r2SCAN run on SnCrAuS3 (space group No. 63), 197Au Mössbauer spectroscopy finished: nuclear quadrupole splitting of Au = -4.40 mm/s, principal component of the electric field gradient at the gold site = -41.4 ×10²¹ V/m², (V_xx − V_yy)/V_zz at the Au site = 0.12
r2SCAN+U run on MoBaF6 (space group No. 148) finished: E above hull = 66 meV atom⁻¹
r2SCAN with HSE06 band edges run on GaSr2SbO6 (space group No. 87), iron dopant on a gallium site (Fe_Ga) finished: (2+/1+) level relative to the valence band maximum = 0.96 eV
r2SCAN run on Ba2RhIrN2 (space group Pmmm) finished: principal component of the electric field gradient at the iridium site = -57.6 ×10²¹ V/m², (V_xx − V_yy)/V_zz at the Ir site = 0.09, size of the Ir NMR quadrupolar coupling C_Q = 1136 MHz, highest Ir NQR frequency = 569 MHz
r2SCAN+rVV10 with HSE06 band edges run on Pnma Sb2Se3(100) on C2/m BiSe2(100) finished: barrier height for holes going from Sb2Se3 to BiSe2 = -0.55 eV, barrier height for electrons going from BiSe2 to Sb2Se3 = 0.09 eV
r2SCAN+SOC run on SiAs4Te7 (space group P-3m1), holes (remark: The undoped crystal's own electrons and holes change the coefficient by 10 μV/K or more up to 10¹⁹ per cm³ at 300 K, up to 10²⁰ at 600 K and up to 10²⁰ at 900 K, and the second set's often at heavier doping and lower temperature too. Those values, of which some even have their sign reversed, hang on the gap, and on giving electrons and holes the same relaxation time. r2SCAN usually makes a gap too narrow. HSE06 gives these bands a gap of 0.17 eV) finished: S (900 K, doping 1e+20 cm⁻³) = 26 μV/K
r2SCAN+rVV10 with HSE06 band edges run on orthorhombic BiVO4(010)/GeAsSe(001) interface (remark: this method missed its lab check) finished: barrier height for electrons going from GeAsSe to BiVO4 = -0.50 eV
r2SCAN run on Mn2PtAu6 (space group C2/m) finished: principal component of the electric field gradient at the platinum site = -6.48 ×10²¹ V/m², (V_xx − V_yy)/V_zz at the Pt site = 0.71